Calculated properties

Within G0W0@ωB97X-D3(BJ)//ωB97X-D3(BJ), gaseous Hf(iPr)(OMe)3 (name: isopropyltrimethoxohafnium) (remark: not checked against measurements) is found to have a binding energy of occupied level 19, counted from the highest, with levels of like energy grouped of 30.0 eV.